Computed values

r2SCAN run on tetragonal lanthanum rhodium aluminum silicide (La2Rh3AlSi4) (space group P-4m2, #115) finished: states at the Fermi level per eV per atom of its element (La 5d) = 0.62, states at the Fermi level per eV per atom of its element (La 4f) = 0.082, states at the Fermi level per eV per atom of its element (Rh 4d) = 0.48, states at the Fermi level per eV per atom of its element (Al 3p) = 0.20, states at the Fermi level per eV per atom of its element (Si 3p) = 0.38
r2SCAN run on orthorhombic strontium calcium tin nitride (Sr2Ca5Sn3N2) (space group Cmmm, #65), 119Sn Mössbauer parameters finished: mean isomer shift against CaSnO3 or SnO2 = 1.93 mm/s